Simulation summary

Within evGW0@r²SCAN, rhombohedral TaLi₇O₆ (space group R3) ((101̄0) biaxial strain, ε = +0.5%) is found to have a calculated band gap of 7.4 eV.